{"formula": "α-cristobalite SiO2(101) with a surface fluorine density of 4.9 nm⁻²", "case": "etch step (*O)2SiF2 + FNO(g) → (*O)SiF3 + *ONO (FNO breaking the Si-O back bond; once the site has reacted with 1 HF), 1.63 nm² cell", "xc": "rev-vdW-DF2//r2SCAN+rVV10", "remark": "r2SCAN+rVV10 missed its lab check on barriers; a lower path may exist", "ΔE‡ relative to the adsorbed reactants [eV]": 0.49, "relative TS energy (separated reactants = 0) [eV]": 0.34, "backward barrier [eV]": 0.51, "overall reaction barrier, taken as the greatest climb from any state to one after it [eV]": 0.49}
{"formula": "Cl-terminated Si(001)-(2×1) under +3.0% in-plane strain", "case": "reaction SiCl2(g) + Cl* → SiCl3* (insertion in a surface bond) at a surface Si atom, 2.51 nm² cell", "xc": "r2SCAN+rVV10", "remark": "not checked against measurements", "forward reaction barrier from the adsorbed state [eV]": 0.26, "saddle-point energy relative to the separated reactants [eV]": -0.01, "reverse activation barrier Ea(rev) [eV]": 1.84, "effective energy barrier (largest climb from any state to any later state on the path) [eV]": 0.26}
{"formula": "Si0.5Ge0.5(100) 2×1 with a single F bonded to each dimer atom", "case": "etch step (*Si)2(*SiF)GeF + F(g) → (*Si)(*SiF)GeF2 + *Si• (F• breaking the Ge-Si back bond, from the Ge side), at a site where one Ge atom starts bonded to F at 1.74, Si at 2.40, Si at 2.41, Si at 2.46 Å, 1.22 nm² cell", "xc": "r2SCAN+rVV10", "remark": "this method missed its lab check on barriers; no saddle was found; one random arrangement of the alloy; semilocal DFT tends to lower or remove radicals' barriers", "activation energy from the initial state [eV]": 0.00}